Computed values

r2SCAN+rVV10 run on non-crystalline GeO2, one triplet O2 molecule, at one cell's bottleneck, in a ring of 7 Ge and 7 O atoms, centred 2.24 Å from the nearest atom of the undisturbed glass, closest contact O to O 2.53 Å (remark: not checked against measurements; a learned potential made the glass; the search can miss sites where the gas takes an electron or reacts) finished: permeation activation energy E_P (maximum along the most favorable pathway through the glass, measured from the free gas) = 0.40 eV, diffusion activation energy E_D (maximum along the most favourable pathway through the glass, measured from the most stable site) = 0.70 eV, ZPE-corrected minus uncorrected permeation barrier = 0.04 eV
PBE0-D3(BJ) on r2SCAN+rVV10 geometries run on non-crystalline As2Se3, one H2 molecule, at the bottleneck in one periodic cell, closest contact 2.63 Å between H of the gas and Se of the glass, opening centred 1.52 Å from the nearest atom of the undisturbed structure (remark: not checked against measurements; a learned potential made the glass) finished: permeation activation energy E_P (maximum along the most favorable pathway through the glass, measured from the free gas) = 0.18 eV, diffusion activation energy E_D (maximum along the most favourable pathway through the glass, measured from the most stable site) = 0.32 eV